Simulation summary

Formula & Case & Functional & Remark & Result \\
\hline
amorphous oxide of Ga and Zn in the atomic ratio 1:5 & Zn atom (bonded to 4 O; to 3 O without the defect; 2.67 Å from the defect) at interstitial H (charge -1; as a hydroxyl; nearest metals Zn at 2.4 Å, Ga at 2.4 Å, Zn at 2.5 Å, Zn at 2.7 Å and Zn at 2.7 Å) & HSE06 on r²SCAN geometries & such values missed their lab check; a learned potential made the glass; metals trap two of the electrons, and in HSE06 such forms are almost never as stable as charge +1; includes a lasting rearrangement of the glass & nuclear quadrupole coupling constant C_Q of ⁶⁷Zn 19.9 MHz \\
a-InGaZnO (In:Ga:Zn = 1:3:6) & Zn atom (bonded to 3 O; to 4 O without the defect; 1.77 Å from the defect) at an O vacancy (charge 0; the missing O was bonded to 4 Zn; nearest metals Zn at 1.6 Å, Zn at 1.8 Å, Zn at 1.8 Å, Zn at 2.9 Å and Zn at 3.1 Å) & r²SCAN & such values missed their lab check; a learned potential made the glass & nuclear quadrupole coupling constant C_Q of ⁶⁷Zn 22.7 MHz; η_Q 0.28 \\
amorphous Ga-Zn oxide (Ga:Zn = 1:2) & Zn atom (bonded to 4 O; 2.49 Å from the defect) at an O vacancy (charge +2; the missing O was bonded to 1 Ga and 3 Zn; nearest metals Zn at 2.1 Å, Ga at 2.3 Å, Zn at 2.5 Å, Zn at 2.7 Å and Zn at 2.9 Å) & LAK on r²SCAN geometries & such values missed their lab check; a learned potential made the glass; includes a lasting rearrangement of the glass & nuclear quadrupole coupling constant C_Q of ⁶⁷Zn 15.1 MHz \\
amorphous oxide of In and Zn in the atomic ratio 1:5 & Zn atom (bonded to 5 O; 3.92 Å from the defect) at an O vacancy holding two H (charge 0; as two H on metals; the missing O was bonded to 4 Zn; nearest metals Zn at 1.9 Å, Zn at 1.9 Å, Zn at 2.3 Å, Zn at 2.4 Å and Zn at 3.1 Å) & HSE06 on r²SCAN geometries & such values missed their lab check; a learned potential made the glass; the sign means little, as η is near 1 & nuclear quadrupole coupling constant C_Q of ⁶⁷Zn 10.0 MHz \\
amorphous oxide of In and Zn in the atomic ratio 1:2 & Zn atom (bonded to 4 O; 2.55 Å from the defect) at an O vacancy holding two H (charge 0; as two H on metals; the missing O was bonded to 2 In and 2 Zn; nearest metals Zn at 1.9 Å, In at 2.4 Å, Zn at 2.6 Å, In at 2.8 Å and Zn at 3.0 Å) & LAK on r²SCAN geometries & such values missed their lab check; a learned potential made the glass; the sign means little, as η is near 1 & nuclear quadrupole coupling constant C_Q of ⁶⁷Zn -18.1 MHz \\
amorphous In-Ga-Zn oxide (In:Ga:Zn = 2:1:3) & Zn atom (bonded to 4 O; 3.77 Å from the defect) at interstitial H (charge -1; as a hydroxyl; nearest metals Zn at 2.5 Å, Ga at 2.7 Å, Zn at 2.7 Å, In at 2.9 Å and In at 2.9 Å) & r²SCAN & such values missed their lab check; a learned potential made the glass; it may ionize in a larger cell; metals trap two of the electrons, and in HSE06 such forms are almost never as stable as charge +1; includes a lasting rearrangement of the glass & nuclear quadrupole coupling constant C_Q of ⁶⁷Zn 31.3 MHz; η_Q 0.19 \\
amorphous oxide of In and Zn in the atomic ratio 1:3 & Zn atom (bonded to 4 O; 2.41 Å from the defect) at interstitial H (charge -1; as H on metal; nearest metals Zn at 1.6 Å, In at 1.9 Å, Zn at 2.4 Å, Zn at 3.1 Å and Zn at 3.4 Å) & r²SCAN & such values missed their lab check; a learned potential made the glass; usually not the lowest form at this charge; the sign means little, as η is near 1 & nuclear quadrupole coupling constant C_Q of ⁶⁷Zn 30.0 MHz; η_Q 0.96 \\